Calculated properties

oxygen-deficient Y-doped rutile TiO2 (2 Ti-site Y and 1 O vacancy in 8 f.u.), lowest arrangement found, (001) film at 0% biaxial strain, space group Imm2, the ideal rutile cell's axes a ≤ b by LDA (remark: the same calculation in r2SCAN+rVV10 missed its lab check; r2SCAN+rVV10 missed a lab check of how strain shifts anatase's soft mode; undoped rutile TiO2 comes out much too soft) → frequency of the soft mode polarized along a 251 cm⁻¹, soft-mode frequency along the b axis 251 cm⁻¹, frequency of the soft mode polarized along c 132 cm⁻¹, soft-mode fraction of the ionic dielectric constant along a 0.30, relative weight of the soft mode in the phonon part of the permittivity (E ∥ b) 0.30, fraction of the c-axis ionic permittivity due to the soft mode 0.21
Σ61 (954)[-111] symmetric tilt grain boundary in bcc W by r2SCAN (remark: not checked against measurements) → work of decohesion to relaxed, pristine free surfaces 5.67 J m⁻², W_sep (perfect crystal, cleaved on the boundary planes) 7.61 J m⁻²